{"compound": "ordered VSe1.5Te0.5", "space_group": "#187", "method": "rVV10", "C13 [GPa]": 17.41, "C33 [GPa]": 40.64, "C44 [GPa]": 9.28, "maximum local spin moment [μB]": 0.960, "ν (Hill average)": 0.309}